Computed values

Crystal, Theory, Remark, Electron Schottky barrier [eV], Hole Schottky barrier [eV]
Y4C5 (010) [Pbam]/boron nitride (0001) [P63/mmc] interface, r²SCAN+rVV10 with HSE06 band edges, this method failed a lab check: a barrier's change between two metals on one substrate, 2.06, 3.46